r2SCAN gives Co$_{4}$PtAl$_{5}$ (P4/mmm, #123) a c$_{33}$ of 292.4 GPa, a c$_{44}$ of 134.4 GPa, a Poisson's ratio (Voigt–Reuss–Hill average) of 0.248, a longitudinal wave velocity of the polycrystalline aggregate of 6.770 km s⁻¹, a transverse sound velocity v$_{t}$ of the polycrystalline aggregate of 3.921 km s⁻¹ and a Debye characteristic temperature from elastic data of 567.6 K.

PBEsol+DMFT predicts that a slab model of the (110) surface of InMnI$_{3}$ (~8 Å thick, indexed on the ordered crystal's axes) (remark: not the ground state) has a computed band gap of 3.15 eV.

r2SCAN gives a neutral Ta-on-Nb antisite in TaNb2Mo2Si10 (Fmmm) (45-atom cell) a mean outward NN displacement Δr around the defect of 0.001 Å and a maximum atomic displacement in the host lattice of 0.005 Å.

AM05 predicts that the (010) surface of YTaN2O (Pmc21) (12.2 Å film) has an E$_{vac}$ − E$_{CBM}$ of 2.83 eV.